Simulation summary

compound  space group  method  mean atomic volume [Å³ per atom]
ordered ZnSn0.5Si0.5Sb2  I-4  r2SCAN meta-GGA  29.5